Calculated properties

According to r2SCAN+rVV10//rev-vdW-DF2, solid Fe(C5Me5)(C4H4N) (C4H4N has SMILES c1cc[n-]c1) (molecular crystal, space group P21/c, 4 formula units per primitive cell, an ordered model of a disordered crystal) (remark: the same calculation in rev-vdW-DF2 missed its lab check on differences between like compounds) has an E<sub>sub</sub> (no ZPE or thermal corrections) of 104.9 kJ mol⁻¹ and an enthalpy of sublimation at 298 K of 99.2 kJ mol⁻¹.
At the HSE06 on r2SCAN geometries level, an In atom (bonded to 5 O; 3.07 Å from the defect) at interstitial H (charge +1; as a hydroxyl; nearest metals Zn at 2.5 Å, Zn at 2.6 Å, Zn at 2.6 Å, In at 2.6 Å and In at 2.8 Å) in amorphous In-Zn oxide (In:Zn = 1:1) (remark: such values missed their lab check, which had only other elements; a learned potential made the glass) shows a ¹¹⁵In quadrupolar coupling constant C_Q of 230 MHz.
According to RPBE//r2SCAN+rVV10, the ligand transfer F* + SiCl(CH3)3 → Cl* + SiF(CH3)3, which hands Cl to a top Ga atom (originally bonded to 5 F) on GaF3(01-12) at its fivefold site (2.01 nm² cell) (remark: not checked against measurements; the ligand ends on another atom) has an E(separated products) − E(most strongly bound state found) of 0.40 eV.
At the PBEsol on HSE06 geometries level, a regular Si-Si bond with added 2 F (charge 0; 1.1 Å into the amorphous SiO2 from the interface; nearest its centre are Si at 1.2 Å, F at 1.4 Å and O at 1.5 Å) in a stack of SiO<sub>2</sub> on (001) silicon (remark: atoms' shifts narrowly missed their lab check; one small model of the interface; atoms move off their sites) shows an initial-state Si 2p binding energy shift due to the defect, for a single atom 1.2 Å from the defect centre of 0.42 eV, an initial-state O 1s binding energy shift due to the defect, for a single atom 1.5 Å from the defect centre of -0.15 eV, a change in O 1s binding energy on introducing the defect (initial-state model, single atom, lower in value of 2 kinds of site 1.9 Å from the defect centre) of -0.11 eV, a defect-induced O 1s core-level binding energy shift (initial-state approximation, single atom at 1.9 Å from the defect centre, higher-valued of 2 groups there) of -0.01 eV, an initial-state Si 2p binding energy shift due to the defect, for a single atom 2.7 Å from the defect centre of 0.61 eV and an initial-state Si 2p binding energy shift due to the defect, for a single atom 2.8 Å from the defect centre of -0.02 eV.
According to r2SCAN+rVV10, a freestanding (101)-oriented tetragonal ZrO<sub>2</sub> (P42/nmc) thin film with a thickness of 6 cation layers (Miller indices referred to the 3.6 × 3.6 × 5.2 Å cell, 2 H<sub>2</sub>O per face, 2 Al_Zr + 1 V_O per 45 Å² surface cell, dopants in the middle layers) (remark: not checked against measurements; the doped film is only metastable) has an average change in bond vectors upon doping, cation layer 1 counted inward from the surface, mean over both sides of 0.17 Å, an average change in bond vectors upon doping, cation layer 2 counted inward from the surface, mean over both sides of 0.21 Å and an average change in bond vectors upon doping, cation layer 3 counted inward from the surface, mean over both sides of 0.42 Å.
At the DFT (PBEsol) level, the band of the antisymmetric C-H stretch of CH3 bonded to C (3 modes per cell) at the reacting site after the step AlMe2(OiPr) → AlMe(OiPr)* + Me* on bare Ru(0001) (1.0 nm² cell) (remark: the product may have lower forms) shows an average length of the bonds undergoing the stretching vibration of 1.103 Å.
At the r2SCAN+rVV10//rev-vdW-DF2 level, the elementary step *Si<sub>3</sub>H<sub>8</sub> → *SiH<sub>3</sub>SiHSiH<sub>3</sub> + *H on tetragonal-phase MoSi<sub>2</sub>(110) with mixed Mo/Si termination (remark: not checked against measurements; an adsorbate has partly split) shows a ΔE of reaction with adsorbates at infinite separation of -0.11 eV.
At the DD-PBE0 on HSE06 geometries level, the O vacancy adjacent to Zr-site Sr in baddeleyite (ZrO<sub>2</sub>) (charge -1, spin 1/2, on the O site with 3 Zr at a mean 2.09 Å, about C1 symmetry, nucleus: O with 4 Zr at 2.10 to 2.28 Å, 5.54 Å from the atom with the most spin) shows a ¹⁷O isotropic hyperfine coupling constant of -7.86 MHz, a ¹⁷O anisotropic HFCC A<sub>aniso</sub> (A∥ = A<sub>iso</sub> + 2A_aniso) of -1.51 MHz, an oxygen-17 quadrupole coupling constant (QCC) of -0.76 MHz and a Voronoi spin population of the atom of 0.010 electrons.
At the optB88-vdW//rev-vdW-DF2 level, the surface step CHCHCCHO* + O* → CHCHCCO* + OH* on the (100) face of rhodium (remark: not checked against measurements) shows a ΔE of reaction with adsorbates at infinite separation of 0.16 eV.
According to r2SCAN meta-GGA, a regular O site near the Si<sub>4</sub>O<sub>5</sub>N<sub>2</sub>/Si(001) interface (0.5 Å into the amorphous Si4O5N2 from interface 2, total charge +1, reaction: H in a bond of the channel → H on the interface's O) (remark: one path at one site in one model; only H's modes are counted; not checked against measurements) has a ZPE(TS) − ZPE(initial state), H isotope of -0.084 eV, a ZPE(TS) − ZPE(initial state), D isotope of -0.059 eV, a zero-point contribution to the barrier of the back reaction with hydrogen of -0.177 eV, a zero-point vibrational energy correction to the reverse activation barrier, deuterium isotope of -0.125 eV, a ZPE(final state) − ZPE(initial state), H isotope of 0.093 eV and a ZPE(final state) − ZPE(initial state), D isotope of 0.066 eV.
At the LAK on r2SCAN geometries level, an O atom (bonded to 1 In and 3 Zn; 3.86 Å from the defect) at interstitial H (charge +1; as a hydroxyl; nearest metals Zn at 2.3 Å, Zn at 2.4 Å, Zn at 2.5 Å, Ga at 2.8 Å and Zn at 2.8 Å) in amorphous In-Ga-Zn-O (In:Ga:Zn = 1:3:6) (remark: such values missed their lab check; a learned potential made the glass) shows a ¹⁷O quadrupolar coupling constant C_Q of -1.58 MHz.
According to r2SCAN+rVV10, a superlattice of alternating rutile TiO<sub>2</sub> and HfO<sub>2</sub> layers in the (100) orientation (bilayer period of 7 + 1 cation planes, zero-stress P2/m phase, directions indexed as in ideal rutile) (remark: not checked against measurements; the rutile cell can't hold a distortion that may lower it; functionals disagree on whether it's polar; undoped rutile TiO2 comes out much too soft) has a P<sub>ionic</sub> from formal oxidation states of 0.0 μC/cm².
At the r2SCAN+rVV10 level, the reaction Si-Si + HBr → Si-Br + H-Si of one molecule with one Si-Si bond in hydrogenated amorphous silicon (a-Si:H) containing 10% hydrogen (H<sub>12</sub>Si<sub>108</sub> supercell) (lowest located in a site search for this bond type) (remark: barely checked against measurements; a learned potential made the glass; some cells of the glass have a lower form; probably about 0.2 eV too low, to judge by coupled cluster on molecules; the molecule may have easier ways to react; the attacked bond doesn't fully break) shows a reaction barrier measured from the free molecule and the empty glass of -0.13 eV.
According to r2SCAN meta-GGA, B trapped at a vacancy of N in Ta4N5 in I4/m (the lowest of the inequivalent N sites, B next to 5 Ta) has a partial charge on boron from Bader analysis of -1.48 e and a B Bader volume of 11.8 Å^3.
According to transition-state theory with Eckart tunneling on PBE0-D3(BJ)//ωB97X-D3(BJ), the gas-phase abstraction Ru(Me-amd)2(CO)2 + OH → Ru(CH3NC(CH2)NCH3)(Me-amd)(CO)2 + H2O (Me-amd: N,N'-dimethylacetamidinate) (remark: not checked against measurements) has a decadic logarithm of the reaction rate constant in cm³ per molecule per second at 100 °C in the high-pressure limit of -11.4, a decadic logarithm of the reaction rate constant in cm³ per molecule per second at 200 °C in the high-pressure limit of -11.8, a decadic logarithm of the reaction rate constant in cm³ per molecule per second at 300 °C in the high-pressure limit of -11.9 and a decadic logarithm of the reaction rate constant in cm³ per molecule per second at 400 °C in the high-pressure limit of -12.0.
According to HSE06 hybrid DFT, interstitial Mo in wurtzite GaN in P63mc (charge +1, spin 1/2, about C3v symmetry, nucleus: Mo with 6 N at 2.25 to 2.36 Å and 6 Ga at 2.30 to 2.69 Å, part of the defect and with the most spin) (remark: transition-metal guests' couplings missed their lab check; the orbital term is left out, and may be large) has a ⁹⁵Mo HFC tensor principal component closest to zero of 32.6 MHz, an intermediate-magnitude principal value of the ⁹⁵Mo hyperfine tensor of 101 MHz, a principal value of A(⁹⁵Mo) largest in magnitude of 101 MHz and a core-polarization contribution to the isotropic ⁹⁵Mo hyperfine constant of 13.8 MHz.
At the r2SCAN molecular dynamics level, the recoil ejection of WO from the surface of (2×1)-O phase on W(110), with half a monolayer of O in threefold hollow sites (collective kick of the WO unit (shared ligands in) along the surface normal, outward, 10 W–W and 2 O–W bonds to the surface, W at −1.20 Å relative to the highest atom, 1.13 nm² cell, 0 K, one 10.74 eV trajectory, departing species = kicked atoms with ligands that went along, minus any shed) shows a rise of the departing fragment at 16.56 fs of 0.52 Å, a rise of the departing fragment at 34.41 fs of 1.01 Å, a rise of the departing fragment at 58.41 fs of 1.56 Å, a rise of the departing fragment at 82.41 fs of 2.01 Å, a rise of the departing fragment at 112.41 fs of 2.52 Å and a rise of the departing fragment at 151.41 fs of 3.01 Å.
At the r2SCAN+rVV10 level, a single platinum atom on the (100) face of gold (remark: this method missed its lab check on barriers) shows an E<sub>a</sub> for hopping along the fast-diffusion direction of 1.267 eV and an exchange diffusion barrier with a surface atom of 0.201 eV.
At the rev-vdW-DF2//r2SCAN+rVV10 level, the etch step SF6(g) → 2 F (each on 1 Ni) + SF4 (on 1 Ni), where the SF4 is held only through its F, with no bond from its S to the surface (SF6 breaking its S-F bond) on (100)-oriented NiO with a clean surface (1.38 nm² supercell) (remark: not checked against measurements; no Hubbard U) shows an E<sub>ads</sub> before reaction (negative = bound) of -0.21 eV and a reaction energy relative to the separated reactants of -2.24 eV.
According to r2SCAN+rVV10, free-standing InSe monolayer with an Si adatom (remark: the same atoms are lower as another defect; not checked against measurements) has a binding energy of the free neutral atom to the sheet (positive if bound) of 1.45 eV.
According to DD-r2SCAN, N on O's site in cubic Y2O3 in Ia-3 (net spin 1 μB at charge 0 and 0 μB at charge -1) (remark: such values missed their lab check) has a Franck–Condon energy E<sub>FC</sub> in final charge state 0, from the ground-state geometry of initial charge state -1 of 1.12 eV, a Huang–Rhys factor in charge state 0, starting from the geometry of charge state -1 of 26, an effective harmonic phonon energy of the q = 0 potential energy curve in the 0/-1 configuration coordinate diagram of 37 meV, a Franck–Condon energy E<sub>FC</sub> in final charge state -1, from the ground-state geometry of initial charge state 0 of 1.13 eV, a Huang–Rhys factor in charge state -1, starting from the geometry of charge state 0 of 26 and an effective harmonic phonon energy of the q = -1 potential energy curve in the 0/-1 configuration coordinate diagram of 39 meV.
At the r2SCAN+rVV10 level, the etch step Cl(g) → Cl (on its neighbour Si), with none of the surface's bonds parted (the first reaction of Cl• near the Si-Si back bond of (*Si)2(*SiCl)SiCl; doped with As; As in place of a subsurface Si, two bonds from the site) on mono-Cl-terminated Si(100)-(2×1) (one Cl bonded to each dimer atom) (1.18 nm² supercell) (remark: the etchant has already bound at the start; the saddle may be that of another motion) shows a ZPE(TS) − ZPE(IS), with IS the start of the reaction path of -0.02 eV.
At the r2SCAN meta-GGA level, H interstitial in 3:1:2 (In:Si:Zn) amorphous In-Si-Zn oxide (remark: a learned potential made the glass; not checked against measurements; leaves out levels buried in the valence band; some of its traps are shallow in r2SCAN, and may ionise in a larger cell) shows a σ(ε<sub>KS</sub>) of the filled defect level over sites, charge -1, OH group with two trapped electrons nearby of 0.37 eV.
According to a collision-limit estimate on CCSD(T)//PBE0-D3(BJ), the gas-phase reaction InMe2(NiPr2) → InMe2 + NiPr2 (remark: not checked against measurements) has a log10 of an upper bound on the high-pressure rate constant in s⁻¹ at 400 °C of -0.4.